First-principles data

Within PW91, a (10-10) film of SnCu (about 7 Å thick, with Al for the outermost Sn) (remark: doubtful) is found to have a density of states within about 0.2 eV of the Fermi energy of 0.433 states/eV per atom.
Within LDA, MnP-type nickel monogermanide (001) (5.7 Å film) is found to have a density of states within about 0.2 eV of the Fermi energy of 0.552 states/eV per atom.
PbGe5 (110) (C2/m) (8.0 Å film) was studied in PBE, where its density of states within about 0.2 eV of the Fermi energy equals 0.301 states/eV per atom.
Within r2SCAN, Ti2Ag (110) (I4/mmm) (16.1 Å film) is found to have a density of states within about 0.2 eV of the Fermi energy of 1.095 states/eV per atom.
TaWN2 (100) (Imm2) (8.7 Å film) was studied in PBEsol, where its density of states within about 0.2 eV of the Fermi energy equals 0.357 states/eV per atom.
Nb2Mo3 (010) (C2/m) (13.5 Å film) was studied in PBEsol, where its density of states within about 0.2 eV of the Fermi energy equals 0.746 states/eV per atom.
The (110) surface of WMoGe2Si2 (C2/m) (12.0 Å film) was studied in r2SCAN, where its density of states within about 0.2 eV of the Fermi energy equals 0.428 states/eV per atom.
A (110) film of TaV4 (about 8 Å thick ({321} on the underlying cubic axes), with Nb for the outermost V) was studied in PBEsol, where its density of states within about 0.2 eV of the Fermi energy equals 1.345 states/eV per atom.